First-principles data

| compound | system | method | remark | result |
|---|---|---|---|---|
| low-cristobalite SiO2 (101) facet terminated by single silanols at 4.9/nm² | C atom (in C7H12NZr; bonded to H, 2 C and Zr; one of 5 alike) of the adsorbed product of the step O-Zr(C5H5)(NMe2)2* → O-ZrH(C5H5)(NMe2)* + MeN=CH2 (earlier: ZrCp(NMe2)3 binds at O-H and loses NMe2 as HNMe2), areal coverage of 0.61 per square nanometer | r2SCAN ΔSCF on r2SCAN+rVV10 geometries | its lab check passed, but had no case like this; the product may have lower forms | E_B(C 1s) (adsorbate-free surface E_vac = 0, calibrated to one experimental line) 290.38 eV |
| bare RuAl(110) | C atom (bonded to 2 F and C, and to Ru of the surface; one of 2 alike) of intact adsorbed hexafluorobutadiene, coverage 1.00 per nm² | RPBE ΔSCF on r2SCAN+rVV10 geometries | its lab check passed, but had no case like this; at best metastable, as a reacted form is lower | carbon 1s electron binding energy below the Fermi level after calibration against a single experimental peak 287.58 eV |
| clean amorphous InGaZnO4 surface | C atom (bonded to 2 H and C, and to O of the surface) of intact adsorbed C2H4, areal coverage of 0.86 per square nanometer | HSE06 ΔSCF on r2SCAN+rVV10 geometries | its lab check passed, but had no case like this; one small patch, and a learned potential made the glass; a bond of the surface opens | E_B(C 1s) (adsorbate-free surface E_vac = 0, calibrated to one experimental line) 291.64 eV |
| clean Mo(110) | C atom (bonded to 2 H and 2 C) of intact adsorbed Si(nPr)Cl3, areal coverage of 0.89 per square nanometer | PBEsol ΔSCF on r2SCAN+rVV10 geometries | its lab check passed, but had no case like this; at best metastable, as a reacted form is lower | carbon 1s electron binding energy below the Fermi level after calibration against a single experimental peak 285.25 eV |